formula & system & method & remark & energy of solution from the gas phase (negative if energetically favourable) [eV] & ZPE correction to E_sol [eV] \\
\hline
porous organosilicate glass (SiCOH) with a CH3:Si ratio of 2:3 (Si27C18O45H54 model) & one triplet O2 molecule, lowest-energy interstitial site of one cell, centre 2.89 Å from the nearest pristine host atom, shortest contact with the host O···H 2.77 Å & r²SCAN+rVV10 & not checked against measurements; the glass is a bond-switching model; the search can miss sites where the gas takes an electron or reacts & -0.22 & 0.02 \\